alpha-cristobalite SiO2 (101) surface carrying 4.9 × 10¹⁴ single silanols/cm², band of the O-H stretch of OH bonded to Mo (one mode per cell) at the reacting site after the step O-MoCl3(OH)* + H2O → O-MoCl2(OH)2* + HCl (earlier: MoCl5 binds at O-H and loses Cl as HCl, then H2O replaces the grafted group's Cl with OH, releasing HCl), 1.6 nm² surface cell
functional: r²SCAN+rVV10
remark: the product may have lower forms
average length of the stretching bonds: 0.969 angstrom
Cartesian harmonic force constant k coupling the two atoms along their bond: 46.8 eV/Å²